DFT results

r2SCAN gives ScTiAg4 [P4/mmm] a net magnetization of 0.13 μB/atom.
HSE06 gives a (11-20)-oriented surface of FeCoPtNi [R3m] (7.8 Å slab) (remark: doubtful: the run may have ended in a false, metastable or unconverged electronic or spin state) a net magnetization of 1.58 μB/atom.
LDA gives a (110)-oriented surface of CrPt5 [P4/mmm] (3.8 Å slab) (remark: doubtful: the cells may differ in a second way, such as a distortion that only some of them made, so their differences needn't come from the stated change) a net magnetization of 0.11 μB/atom.
PBEsol gives MnRuNiGa [F-43m] a net magnetization of 0.99 μB/atom.
r2SCAN predicts that Rb2TiF5 [Immm] has a net magnetization of 0.12 μB/atom.
HSEsol predicts that a (110)-oriented surface of Ru4FeGa5 [P4/mmm] (6.3 Å slab) has a net magnetization of 0.41 μB/atom.
GAM predicts that Fe3Al [I4/mmm] has a net magnetization of 1.79 μB/atom. Experiment gives Fe3Al (Fm-3m) a saturation moment per atom of 1.3 μB.
r2SCAN gives a (0001)-cut slab of MnIr2Al4 (thickness: approx. 13 Å, indexing: ordered cell, substitution: Sn for outermost Al) a net magnetization of 0.49 μB/atom.
r2SCAN predicts that the (100) surface of GdTe2 [P4/nmm] (11.0 Å film) has a net magnetization of 2.29 μB/atom.
PBEsol predicts that a (110)-cut slab of Pt3Cu (thickness ≈ 10 Å, indexed as {100} in the underlying cubic cell, Ti substituted for the outermost Pt) has a net magnetization of 0.35 μB/atom.
mBEEF predicts that a (001)-oriented surface of NiV2O6 [C2/c] (5.3 Å slab) has a net magnetization of 0.22 μB/atom.
PBEsol predicts that a (11-20)-oriented surface of MgLa2VO6 [R-3] (8.3 Å slab) has a net magnetization of 0.10 μB/atom.
r2SCAN predicts that a (110)-oriented surface of Cr5Ir [P4/mmm] (6.0 Å slab) (remark: doubtful) has a net magnetization of 0.45 μB/atom.
r2SCAN+rVV10 gives KCrTe2 [R-3m] a net magnetization of 0.75 μB/atom.
HSE12s gives a (101)-cut slab of FePt4Pd (~11 Å thick) a net magnetization of 0.88 μB/atom.
HSE06 gives a (100)-oriented surface of PtNi2 [C2/m] (15.4 Å slab) (remark: doubtful: the cells may be in different spin or electronic states, so their differences needn't come from the stated change) a net magnetization of 0.82 μB/atom.
r2SCAN predicts that Ti2FeCoSb2 [I-42d] has a net magnetization of 0.17 μB/atom.
TASK gives MnRu5 [P2/m] a net magnetization of 0.29 μB/atom.
HSE06 predicts that a (100)-oriented surface of CoNi3Cu2 [Pmn21] (4.9 Å slab) has a net magnetization of 0.78 μB/atom.
PBEsol+SOC predicts that an ultrathin sheet of MoTlOCl4 [C2] (1L) has a net magnetization of 0.14 μB/atom.
r2SCAN predicts that a (100)-oriented surface of Co3Si [I4/mmm] (3.5 Å slab) has a net magnetization of 1.22 μB/atom.
PBEsol predicts that the (110) surface of Mn2Fe2PdNi3 [P4/mmm] (9.3 Å film) has a net magnetization of 1.92 μB/atom.
PBEsol gives a (110)-oriented surface of MnFe4Ni5 [P4/m] (3.9 Å slab) a net magnetization of 1.83 μB/atom.
LDA predicts that an ultrathin sheet of VPt2SSe5 [Cm] (1L) has a net magnetization of 0.11 μB/atom.